DFT results

Formula; Symmetry; Theory; States at the Fermi level [per eV per atom]
tetragonal V₇Co; I4/mmm; r2SCAN; 0.91
trigonal CaMgIr₂Ga₂; P-3m1; r2SCAN; 0.31
tetragonal Ca₂NiRh₃Sn₄; P-4m2; r2SCAN; 0.68
tetragonal Ta₃MoMn₂; P4/mmm; r2SCAN; 0.58
orthorhombic LaNi₂Al₂; Fddd; r2SCAN; 0.63
tetragonal CuAg₃Zn₁₂; P4/mmm; r2SCAN; 0.25
tetragonal La₂AgBi₄; P-4m2; r²SCAN+rVV10; 0.49
monoclinic Ti₂Au₈Zn; C2/m; r2SCAN; 0.43